[PBEsol] AlGaNi2CoFeTi2 in #25, SL with (m, n) = (1, 1): density of electronic states g(E) within roughly 0.4 eV on either side of the Fermi level = 0.780 states/eV per atom, spin polarization P close to the Fermi level = 8.74 %, maximum spin magnetic moment on a single atom = 0.668 Bohr magnetons
[rMGGAC] GaAlHgAgO4 in #156, SL with (m, n) = (1, 1): density of electronic states g(E) within roughly 0.4 eV on either side of the Fermi level = 0.273 states/eV per atom
[r2SCAN] Ta6FeRu in C2/m, 2 + 2 superlattice: average bond length from Ru to its 8 closest atoms = 2.768 angstrom, average bond length from Fe to its 8 closest atoms = 2.748 angstrom
[LDA] Cu2RbKC4 in #123, SL with (m, n) = (2, 2): hole effective mass mh* harmonically averaged over directions = 1.082 m_e
[PBEsol] Nb2TaSiGe in #65, SL with (m, n) = (2, 2): ΔHf = -0.59 eV/atom
[rev-vdW-DF2] Pt3Ni3Mo2 in #166, SL with (m, n) = (1, 1) (remark: doubtful: it includes the strain energy of another functional's geometry): ΔHf = -0.01 eV/atom
[SG4] AuAg in #129, SL with (m, n) = (4, 4): cell volume per atom = 16.9 Å3/atom
[r2SCAN] Ni3NbTa in #11, SL with (m, n) = (2, 2): cell volume per atom = 13.5 Å3/atom
[PET-OMat-S (machine-learned potential)] SnHf3N in #63: ΔHf = -0.95 eV/atom
[MACE-MPA-0 (machine-learned potential)] MgAsP in #24, SL with (m, n) = (1, 1): θD^el = 256.7 K
[PBEsol] ZrCo2Si2 in #139: ΔHf = -0.88 eV/atom
[PBEsol] Eu2Ca2As2O in #139, SL with (m, n) = (1, 1): density of electronic states g(E) within roughly 0.4 eV on either side of the Fermi level = 1.986 states/eV per atom, spin polarization P close to the Fermi level = 98.75 %, maximum spin magnetic moment on a single atom = 6.763 Bohr magnetons